Computed values

r2SCAN predicts that YTi$_{2}$Al$_{9}$ (P$\bar{3}$m1) has a longitudinal speed of sound in a polycrystal of 7.433 km/s, a transverse speed of sound in a polycrystal of 4.461 km/s and an elastic Debye temperature of 576.0 K.